compound & system & method & reacting C-H distance at the transition state [Å] & reacting H-W distance at the transition state [Å] & reacting C-W distance at the transition state [Å] \\
\hline
clean W(110) surface & reaction Hf(OtBu)4 → C16H35HfO4* + H* (by C-H scission; Hf(OtBu)4 = tetrakis(tert-butoxo)hafnium) at a full inhibitor layer of 3-hexyne (bound by hexyne → C6H9* + ½ H2; 3.4 per nm²), 1.48 nm² cell & r²SCAN+rVV10 & 1.64 & 2.20 & 2.44 \\